Calculated properties

Formula; Space group; Case; experiment; Method; Remark; ω_max(Γ) [1/cm]
titania; P3121; -; TiO2 (rutile, P42/mnm): highest zone-centre phonon 826 cm⁻¹ (Raman-active B2g mode); DFT (PBEsol); without LO-TO splitting; 975
Sr6GeN2S; P4/mmm; -; -; PET-MAD-S 1.6 (machine-learned potential); without LO-TO splitting; 456
ordered Hf0.5Ti0.5N; Pmmn; biaxial ε_∥ = -1%, (001) plane; -; PET-MAD-S 1.6 (machine-learned potential); without LO-TO splitting; 582
L12 PdFe3; Pm-3m; -; -; DFT (PBE); without LO-TO splitting; 293
NiAl2; P-3m1; ε_[0001] = -2.4%, uniaxial; -; DFT (PBEsol); without LO-TO splitting; 384
beta-cobalt aluminide; -; -; -; DFT (PBEsol); without LO-TO splitting; 340
ordered W0.5Mo0.5N; P3m1; -; -; PET-OMAD-S (machine-learned potential); without LO-TO splitting; 743
K2NaGaAs2; Ibam; -; -; r2SCAN+D3(BJ); without LO-TO splitting; 235
La6AlSn; P4/mmm; -; -; PET-OMat-S (machine-learned potential); without LO-TO splitting; 164
MoCo3Si8; Cmmm; -; -; SevenNet-0 (machine-learned potential); "doubtful: it relaxed to a cell whose proportions differ from the given one's by over 8%; without LO-TO splitting"; 370
ordered Si0.1Ge0.9; Imm2; -; -; SevenNet-l3i5 (machine-learned potential); without LO-TO splitting; 335
InScO3; R3c; -; -; DFT (r2SCAN); without LO-TO splitting; 637